DFT results

GaAl3P4 [P-43m, No. 215], P-site I (IP), ordered phase of the alloy by DD-RSH-CAM (remark: this charge state isn't settled) → distance between I and its nearest neighbor Al in the +2 charge state 2.75 Å, off-center distance of the I dopant, charge state +2 0.01 Å, distance between I and its nearest neighbor Al in the +1 charge state 2.73 Å, off-center distance of the I dopant, charge state +1 0.02 Å, distance between I and its nearest neighbor Al in the 0 charge state 2.71 Å, off-center distance of the I dopant, charge state 0 0.11 Å